BaBi2ZrO6 [R-3], at p = 4.5 GPa by DFT-HSE06 → computed band gap 3.68 eV
Sr2LaNbO6 [R-3], constrained to the Ba2LaNbO6 lattice by HSE06+BSE (remark: doubtful) → binding energy of the lowest zero-momentum exciton 0.955 eV, photon energy of the first optically allowed exciton resonance 4.232 eV, index of refraction at 589 nm (excitons included) 2.191
MnFeAl3 [Cmcm] by AM05 (remark: doubtful: it includes the strain energy of another functional's geometry) → mixing enthalpy with respect to I4/mmm Fe2Al3 and I4/mmm Mn2Al3 17.85 meV/atom
In2C [P63/mmc] by DFT-HSE06 → formation enthalpy 0.78 eV atom⁻¹